First-principles data

r2SCAN+U run on K2NaPuBr6 (P21/c) finished: computed band gap = 2.0 eV
r2SCAN+U run on FeAlO3 (Pnma) finished: principal EFG component V_zz at the Fe site = -5.59 ×10²¹ V/m², EFG asymmetry parameter η at the Fe site = 0.95, principal EFG component V_zz at the Al site = 1.67 ×10²¹ V/m², EFG asymmetry parameter η at the Al site = 0.36, magnitude of C_Q(Al) = 5.91 MHz, highest Al NQR frequency = 1.73 MHz
DFT (r2SCAN) run on orthorhombic Sr₂GaSi (Amm2, #38) finished: single-crystal elastic constant C44 = 28.2 GPa, single-crystal elastic constant C55 = 28.8 GPa, single-crystal elastic constant C66 = 40.0 GPa
DFT (r2SCAN) run on monoclinic Na₂HoBiS₄ (P2/m, #10) finished: average Bader charge of Na = 0.87 e, average Bader charge of Ho = 1.97 e, average Bader charge of Bi = 1.39 e, average Bader charge of S = -1.28 e
DFT (r2SCAN) run on orthorhombic Nb₃Ni₂Pt₃ (Immm, #71) finished: CIELAB lightness L* = 83, CIE a* = -1, CIELAB b* = 5, CIELAB chroma C* = 5
DFT (r2SCAN) run on tetragonal La₅NiZn₄ (P4/mmm, #123) finished: occupation n_3d per Zn atom = 9.9, band center ε_3d − E_F of occupied Zn states = -7.19 eV
DFT (r2SCAN) run on tetragonal LaIrP (I4₁md, #109) finished: occupation n_5d per La atom = 2.1, band center ε_5d − E_F of occupied La states = -2.99 eV, occupation n_4f per La atom = 0.2, band center ε_4f − E_F of occupied La states = -1.93 eV, occupation n_5d per Ir atom = 8.1, band center ε_5d − E_F of occupied Ir states = -2.74 eV
r2SCAN+rVV10 run on trigonal YAl₃Cl₁₂ (P3₁12, #151) finished: avg. Bader vol. (Y) = 13.9 Å³, avg. Bader vol. (Al) = 4.6 Å³, avg. Bader vol. (Cl) = 33.7 Å³
r2SCAN+U run on monoclinic V₉O₂₂ (P2₁, #4) finished: electron density-of-states effective mass = 13 m0, conduction-band effective DOS at 300 K = 1.2e+21 per cm³, splitting between the lowest CB and the next like-spin CB = 0.00 eV, absolute energy difference between the majority- and minority-spin conduction band edges = 0.05 eV, effective hole mass = 24 m0, hole DOS effective mass = 9.3 m0
DFT (r2SCAN) run on BaAu2Si (Pm) finished: spectral reflectance R(λ) at 450 nm = 43 %, spectral reflectance R(λ) at 550 nm = 46 %, spectral reflectance R(λ) at 633 nm = 46 %, spectral reflectance R(λ) at 650 nm = 46 %
DFT (r2SCAN) run on Ba5Ca2Nb3O15 (I4/m) finished: formation energy per atom = -3.1 eV per atom
DFT (r2SCAN) run on hexagonal Sc₂Se (P6₃/mmc, #194) finished: net magnetization = 0.5 Bohr magnetons per atom